DFT results

At the HISS level, the (11-20) surface of SrMg5P4 (P-3m1) (6.3 Å film) shows a theoretical smallest direct gap of 1.906 eV.
According to r²SCAN+rVV10, tetragonal zircon BiVO4 (I41/amd) has a theoretical widest gap near the Fermi level of 2.864 eV and a theoretical gap between filled and empty levels of 2.864 eV.
According to HSEsol, Hg_Zn in cubic Zn2TiHf (Fm-3m, no. 225) (site fraction 1/16) has a density of states within about 0.4 eV of the Fermi level of 0.375 states/eV per atom.
According to BEEF-vdW, Sc2ZrN2 (R-3m) (remark: doubtful: it includes the strain energy of another functional's geometry) has a formation energy of -1.5 eV per atom.
According to GGA-PBEsol, a (100)-oriented tetragonal PdTa8 surface (I4/mmm, no. 139) (9.6 Å thin film) has a surface energy of 3.4 J/m².
At the HSE level, the (100) surface of CdZn2Te3 (Cmc21) (13.1 Å film) shows a surface energy of 0.2 J/m².
According to r²SCAN+SOC, a (001)-oriented monoclinic BaSiSe3 surface (C2/m, no. 12) (10.7 Å thin film) (remark: doubtful: it includes the strain energy of another functional's geometry) has a surface energy of 0.2 J/m².
At the r²SCAN level, tetragonal K2SBr5Cl (I4mm, no. 107) shows a formation energy of -1.0 eV per atom.
At the GGA-PBEsol level, Ir_Ni in rhombohedral NiBa3O4 (R-3c, no. 167) (site fraction 1/4) shows a theoretical widest gap near the Fermi level of 0.511 eV and a theoretical gap between filled and empty levels of 0.000 eV.
According to r²SCAN+rVV10, a (100)-oriented orthorhombic AlCo2YC surface (Cmcm, no. 63) (5.7 Å thin film) has a surface energy of 2.5 J/m².
According to HSE, rhombohedral GaAl3P3Bi (R3m, no. 160) has a lattice constant a of 8.041 Å, a lattice constant c of 9.827 Å, a density of 4.097 g/cm³, a mean distance to the nearest neighbour of 2.436 Å and a mean distance from P to its 4 nearest neighbours of 2.414 Å.
According to LDA, Ge_As in cubic Mn2VAs (Fm-3m, no. 225) (site fraction 1/8) (remark: doubtful: it includes the strain energy of another functional's geometry) has a substitution energy of -0.3 eV.
According to PET-OMat-S (machine-learned potential), Sr2AgGa (P4/mmm) has a bulk modulus of 29 GPa.
According to GGA-PBEsol, V_Rh[0] in trigonal Al3NiRhIr (P3m1, no. 156) (36-atom supercell, elemental reference states) has a formation energy of 1.5 eV.
At the SevenNet-l3i5 (machine-learned potential) level, a (100)-oriented monoclinic Cu3NiPt2 surface (C2/m, no. 12) (11.7 Å thin film) shows a surface energy of 1.9 J/m².
At the r²SCAN level, Ge_Si (site 6 of 6) in triclinic PdSi3P2 (P1, no. 1) (site fraction 1/18) shows a substitution energy of 0.4 eV.
At the r²SCAN level, hexagonal TiZrGe (P-62m, no. 189) shows a formation energy of -0.6 eV per atom.
According to r²SCAN, cubic Pt4NiU (F-43m, no. 216) has a density of states within about 0.4 eV of the Fermi level of 1.588 states/eV per atom and a highest zone-centre vibration of the computed cell of 289.8 cm⁻¹.
At the r²SCAN level, the (101) surface of Ta5Rh4Pt (P4/mmm) (8.4 Å film) shows a mean distance to the nearest neighbour of 2.678 Å, a distance between the film's outermost nuclei of 7.663 Å and a shortest distance between two atoms of 2.602 Å.
According to PET-OMat-S (machine-learned potential), monoclinic TlLa2NaSe2S2 (P2/m, no. 10) has a volume of 30 Å³ per atom.
According to B3LYP, orthorhombic ScLa3H4I8 (Imm2, no. 44) has a theoretical band gap of 3.8 eV.
According to WC, tetragonal Ga5AlAuLa (P4mm, no. 99) (remark: doubtful: it includes the strain energy of another functional's geometry) has an energy of mixing from LaAuGa6 and LaAuAl6 in the P4/mmm structure of 23.72 meV/atom.
According to optB88-vdW, tetragonal SnInCo (P4/mbm, no. 127) has a density of states within about 0.4 eV of the Fermi level of 0.685 states/eV per atom.
According to r²SCAN, a (001)-oriented tetragonal Sn2Ca4N surface (I4_1/amd, no. 141) (14.3 Å thin film) has a mean distance to the nearest neighbour of 2.638 Å, a distance between the film's outermost nuclei of 12.21 Å and a shortest distance between two atoms of 2.296 Å.